Calculations on the reaction O-H* + HfCp(NMe2)3 → O-Hf(C5H5)(NMe2)2* + HNMe2 (HfCp(NMe2)3 = (cyclopentadienyl)tris(dimethylamido)hafnium) at a full inhibitor layer of HCOOH (bound by HCOOH + OH* → CHO2* + H2O; 6.7 per nm²), less one molecule per cell, on amorphous HfO2 with 6.7 OH per nm² (1.19 nm² cell, gas at 10 Pa) with transition-state theory on ωB97M-V//r²SCAN+rVV10 (remark: not checked against measurements; a lower path may exist; a surface atom is drawn up, over an unknown barrier; from a constrained structure, not a true saddle; one patch of a glass that a learned potential made; other bonds change too; the top may be a constrained point on the way into the layer; with estimated vibrations) yield a log10 of the net turnover frequency in s⁻¹ at 150 °C, neglecting competing reactions of -19.0, a log10 of the net turnover frequency in s⁻¹ at 250 °C, neglecting competing reactions of -16.7 and a log10 of the net turnover frequency in s⁻¹ at 350 °C, neglecting competing reactions of -15.2.